Computed values

With HSE06, we obtain for Pt on Se's site in free-standing monolayer 2H-MoSe2 (remark: such values missed their lab check) a transition level above valence band (0/-1) of 1.84 eV, a transition level below conduction band (0/-1) of 0.14 eV and a transition level relative to the vacuum level (0/-1) of -3.88 eV.

Calculations on an aluminum interstitial (Al<sub>i</sub>) in hexagonal boron nitride with r2SCAN+rVV10 with HSE06 band edges (remark: a lower state may be missing; the host's gap may be too narrow) yield a transition level above valence band (+1/0) of 4.00 eV, a transition level below conduction band (+1/0) of 1.52 eV, a transition level above valence band (0/-1) of 4.57 eV and a transition level below conduction band (0/-1) of 0.94 eV.

With r2SCAN with HSE06 band edges, we obtain for molybdenum substituting for aluminum (Mo<sub>Al</sub>) in 2H-aluminum nitride (remark: less sure for a partly filled d or f shell; the host's gap may be too narrow) a transition level above valence band (-1/-2) of 5.16 eV and a transition level below conduction band (-1/-2) of 0.44 eV.

Calculations on an adatom of Se on free-standing monolayer WSe2 (2H) under 2% biaxial compression with rev-vdW-DF2 (remark: such values missed their lab check) yield a transition level above valence band (0/-1) of 1.68 eV, a transition level below conduction band (0/-1) of -0.13 eV and a transition level relative to the vacuum level (0/-1) of -3.56 eV.

Calculations on a gallium-on-nitrogen antisite defect (Ga<sub>N</sub>) in hexagonal gallium(III) nitride (net spin 3 μB at charge +1 and 2 μB at charge 0) with DD-r2SCAN yield a transition level above valence band (+1/0) of 2.35 eV and a transition level below conduction band (+1/0) of 1.34 eV.

Calculations on a manganese interstitial (Mn<sub>i</sub>) in 3C-silicon carbide (F-43m, no. 216) with r2SCAN with HSE06 band edges + a hydrogenic model with r2SCAN's band mass (remark: a lower state may be missing; less sure for a partly filled d or f shell) yield a transition level above valence band (+1/0) of 2.19 eV and a transition level below conduction band (+1/0) of 0.04 eV.

With HSE06 on r2SCAN geometries, we obtain for an additional copper atom in the amorphous HfAl<sub>2</sub>O<sub>5</sub> matrix (mean over cells' lowest sites) (remark: not checked against measurements; a learned potential made the glass) a transition level above valence band (+2/+1) of 2.24 eV.

Calculations on a lithium interstitial (Li<sub>i</sub>) in wurtzite zinc(II) oxide with HSE06 + a hydrogenic model with r2SCAN's band mass (remark: a lower state may be missing; the host's gap may be too narrow; this method missed its lab check) yield a transition level above valence band (+1/0) of 2.51 eV and a transition level below conduction band (+1/0) of 0.03 eV. In the lab, ZnO (P63mc) shows a defect level below the conduction band of 0.05 eV (for Li, donor, interstitial).

Calculations on an oxygen interstitial (O<sub>i</sub>) in α-germanium monoselenide with r2SCAN+rVV10 with HSE06 band edges (remark: a lower state may be missing) yield a transition level above valence band (0/-2) of 0.97 eV and a transition level below conduction band (0/-2) of 0.39 eV.

With G₀W₀@r2SCAN + r2SCAN relaxation energies, we obtain for Re on Hf's site in HfO2 (Pca21) (remark: spin-orbit coupling matters here, and is left out; less sure for a partly filled d or f shell; the host's gap may be too narrow; not converged with the cell's size; not checked against measurements) a transition level above valence band (+3/+2) of 1.53 eV.

With G₀W₀@r2SCAN + r2SCAN relaxation energies, we obtain for arsenic substituting for fluorine (As<sub>F</sub>) in cubic calcium fluoride (remark: an unsure finite-size correction; the host's gap may be too narrow; not converged with the cell's size; not checked against measurements) a transition level above valence band (+4/+3) of 4.77 eV and a transition level above valence band (+3/+2) of 5.01 eV.

Calculations on molybdenum substituting for niobium (Mo<sub>Nb</sub>) in ζ-niobium(V) oxide with G₀W₀@r2SCAN + r2SCAN relaxation energies (remark: less sure for a partly filled d or f shell; the host's gap is unsure; not converged with the cell's size; not checked against measurements) yield a transition level above valence band (+1/0) of 3.10 eV.